Task: estimate the PET-OMAD-S (machine-learned potential) result for Al6PdGe2 (P-62m, hexagonal).
Answer: elastic stiffness constant C44 36.07 GPa, Poisson's ratio from the Hill-averaged bulk and shear moduli 0.312, longitudinal sound speed in the polycrystalline material 5.503 km s⁻¹, polycrystalline transverse sound velocity 2.876 km s⁻¹ and Debye characteristic temperature from elastic data 374.9 K

Task: estimate the r2SCAN result for Cd2MgS3 (I-4m2, tetragonal).
Answer: bulk modulus B_0 61 GPa

Task: estimate the PBEsol result for Ga2Cu2HfMg (P-3m1, trigonal).
Answer: average volume per atom 15.7 A^3/atom

Q: What does PBEsol give for CdBeSe2 (I-42d, tetragonal)?
A: The elastic stiffness constant C33 is 79.51 GPa, the elastic stiffness constant C44 is 38.07 GPa, the Poisson's ratio from the Hill-averaged bulk and shear moduli is 0.303, the longitudinal sound speed in the polycrystalline material is 4.382 km s⁻¹, the polycrystalline transverse sound velocity is 2.328 km s⁻¹ and the Debye characteristic temperature from elastic data is 277.8 K.

Q: What does r2SCAN give for Ga4N3P (P-43m) (on the lattice of Al4N3P)?
A: The mean NN distance is 1.994 Å and the average of the 4 shortest interatomic distances from the Ga site is 2.020 Å.

Q: What does r2SCAN give for GaNiCoTi (I-4m2, tetragonal) (pressurized to 4 GPa) (remark: without LO-TO splitting)?
A: The highest-frequency Γ mode without LO–TO splitting is 316 1/cm.

Q: What does PET-MAD-S 1.6 (machine-learned potential) give for Al2Ga3As4Sb (Cm, monoclinic) (remark: without LO-TO splitting)?
A: The highest-frequency Γ mode without LO–TO splitting is 361 1/cm.

Task: estimate the BLYP result for Hf3TiN4 (Pmmm).
Answer: calculated energy band gap 0.00 eV

Task: estimate the SevenNet-l3i5+D3(BJ) (machine-learned potential) result for Zn3Se2Te (Imm2, orthorhombic) (under biaxial strain of -3% in the (001) plane).
Answer: average volume per atom 24.0 A^3/atom

Task: estimate the r2SCAN result for In3AuBa (I4mm, tetragonal) (under biaxial strain of +2% in the (110) plane).
Answer: strain component in the direction normal to (110) -1.830 %

Q: What does HSE06 give for ZnCd2Sn2Te5 (R3m, rhombohedral) (remark: without LO-TO splitting)?
A: The highest-frequency Γ mode without LO–TO splitting is 162 1/cm.

Task: estimate the PET-MAD-S 1.6 (machine-learned potential) result for Al4AuRu3 (Pmmm, orthorhombic).
Answer: enthalpy of formation -0.73 eV per atom

Q: What does PET-OMAD-S (machine-learned potential) give for GaAlB2N4 (R3m) (at 6 GPa)?
A: The average volume per atom is 8.2 A^3/atom.

Q: What does PBEsol give for Co5Si (Amm2, orthorhombic) (remark: doubtful: it relaxed to a cell whose proportions differ from the given one's by over 8%)?
A: The mean density of states in a window of roughly ±0.4 eV centred on E_F is 1.218 states/eV per atom, the spin polarization near the Fermi level is -44.96 % and the maximum site-projected spin moment is 1.325 μB.

Task: estimate the r2SCAN+SOC result for Au2Zn3 (P-3m1).
Answer: mean density of states in a window of roughly ±0.2 eV centred on E_F 0.295 states/eV per atom

Task: estimate the HSE06 result for Ga2Lu2La (Fmmm, orthorhombic).
Answer: average volume per atom 26.6 A^3/atom